First-principles data

| compound | symmetry | system | functional | V/N [Å³/atom] |
|---|---|---|---|---|
| ordered GeS0.25Se0.75 | Pm, No. 6 | - | DFT-LDA | 21.1 |
| CGe2Si | P3m1, No. 156 | under an applied pressure of 1 GPa | GFN1-xTB (tight binding) | 17.7 |